Within DFT (LDA), AlBN2 (Pmc21) is found to have an average electron effective mass of 0.70 m₀.
ZnB2I8 (P-3m1) was studied in PBE+D3(BJ), where its average electron effective mass equals 0.61 m₀.
Within GFN1-xTB (tight binding), GeC5 (P3m1) (+2.4% biaxial strain in the (0001) plane) (remark: doubtful) is found to have an average electron effective mass of 0.64 m₀.
Within DFT-PBE, SiGeO4 (P21) (+3% biaxial strain in the (001) plane, other dimensions held) is found to have an average electron effective mass of 0.56 m₀.
Within DFT-PBE, Sr2HfSnO6 (I4/m) is found to have an average electron effective mass of 0.38 m₀.
wurtzite AlP (P63mc) was studied in TASK, where its average electron effective mass equals 0.32 m₀.
Within DFT-PBE, Pb2BiTaO6 (Fm-3m) is found to have an average electron effective mass of 0.32 m₀.
Within WC, a sheet of Bi2S3 (-1% biaxial strain in its plane) is found to have an average electron effective mass of 0.15 m₀.